DFT results

- α-Al2O3, at a pressure of 15 GPa: LDA lowest zone-center optical phonon frequency (negative if imaginary) 333.6 cm-1
- CaF2-type CoSi2: PBE lowest zone-center optical phonon frequency (negative if imaginary) 324.1 cm-1
- cobalt tantalum silicide (CoTaSi2) (space group Pmmm): PET-OMat-S (machine-learned potential) lowest zone-center optical phonon frequency (negative if imaginary) -97.03 cm-1
- WSeTe (space group P-3m1), (0001) in-plane biaxial strain of +2%: LDA lowest zone-center optical phonon frequency (negative if imaginary) 27.60 cm-1
- bismuth antimonide (BiSb) (space group R3m), (11-20) in-plane biaxial strain of +1.5%: PBEsol lowest zone-center optical phonon frequency (negative if imaginary) 85.04 cm-1
- SnHf2GeO8 (space group P2): PET-OMat-S (machine-learned potential) lowest zone-center optical phonon frequency (negative if imaginary) 99.73 cm-1
- molybdenum telluride (MoTe2), free-standing 2D crystal, biaxial strain ε∥ = +2%: Stillinger-Weber (force field) lowest zone-center optical phonon frequency (negative if imaginary) 117.0 cm-1
- tungsten germanide (WGe2) (space group I4/mmm), at a pressure of 1.5 GPa: PET-MAD-S 1.6 (machine-learned potential) lowest zone-center optical phonon frequency (negative if imaginary) 171.5 cm-1